DFT results

[r2SCAN] monoclinic Bi2GeTeO8 [#5]: volume = 13 Å³ per atom
[r2SCAN] hexagonal BaAg2Al3 [#191], (11-21) slab: surface energy = 0.9 J/m²
[r2SCAN+U] Ni17Rh2O20 [P-1]: formation energy = -1.2 eV per atom
[r2SCANh] TlCuZn10S12 [Cm]: computed band gap = 1.1 eV